{"formula": "amorphous In-Ga-O with In:Ga = 1:2", "case": "In atom (bonded to 6 O; 3.96 Å from the defect) at an O vacancy holding one H (charge +1; as H on metal; the missing O was bonded to 3 Ga; nearest metals Ga at 1.9 Å, Ga at 2.3 Å, Ga at 2.7 Å, Ga at 2.9 Å and Ga at 2.9 Å)", "xc": "HSE06 on r2SCAN geometries", "remark": "such values missed their lab check, which had only other elements; a learned potential made the glass", "quadrupole coupling C_Q of ¹¹⁵In [MHz]": 160}